formula & symmetry & system & functional & remark & core-level Ge 2p binding-energy shift (relative to Ge on Si's site at charge 0) [eV] \\
\hline
α-quartz silica & #154 & germanium–tin complex (Ge_Si–Sn_Si), charge 0, atom: Ge with 4 O at 1.73 to 1.74 Å, part of the defect & PBEsol ΔSCF on r2SCAN geometries & such values missed their lab check & -0.19 \\